single Sr atom on freestanding pristine monolayer 1T-PtS₂
functional: rev-vdW-DF2 on r2SCAN+rVV10 geometries
remark: not checked against measurements; assumes that the spin changes freely
through-sheet diffusion barrier from where the atom lands: 3.52 eV
activation energy for penetration of the sheet from its lowest-energy site: 3.68 eV

alpha-quartz silica, As-on-Si substitution neighboring interstitial H (As(Si)–Hᵢ), net spin 1 μB at charge +1 and 0 μB at charge 0, in a metastable form at charge 0
functional: HSE06 + one-dimensional multiphonon theory
remark: one charge is never the lowest (negative U); depends on where the coupling is taken; such values missed their lab check badly, and real capture can be far faster
hole capture cross section by direct multiphonon emission at 300 K for the defect in charge state 0: 6.8e-16 cm²
hole capture cross section by direct multiphonon emission at 150 K for the defect in charge state 0: 6.5e-16 cm²
hole capture cross section by direct multiphonon emission at 450 K for the defect in charge state 0: 7.7e-16 cm²
Cp (300 K, direct multiphonon capture, defect charge q = 0 before capture): 3.8e-09 cm³/s
activation energy of the hole capture cross section near 300 K for charge state 0: 0.01 eV

4H-SiC(0001) slab whose top-layer Si atoms are each capped with a single H, etch step (*C)3SiH + HF(g) → (*C)2SiHF + *CH (HF breaking the Si-C back bond), 0.98 nm² cell
functional: rev-vdW-DF2//r2SCAN+rVV10
remark: r2SCAN+rVV10 missed its lab check on barriers; on the hexagonally stacked one of this polytype's two terraces
intrinsic activation barrier (referenced to the adsorbed reactants): 2.23 eV
transition-state energy relative to the separated reactants: 2.15 eV
energy barrier for the reverse reaction: 1.51 eV

h-BN [P63/mmc], C on N's site, at the measured lattice, charge -1, atom: B with 1 C at 1.46 Å and 2 N at 1.47 Å, 1.5 Å from the defect
functional: r2SCAN ΔSCF
remark: such values missed their lab check, which had only other elements
B 1s core-level shift (CLS) referenced to the ideal bulk crystal: -2.89 eV
B 1s initial-state CLS vs. defect-free bulk: -2.58 eV
final-state contribution to the B 1s core-level shift relative to the perfect crystal: -0.31 eV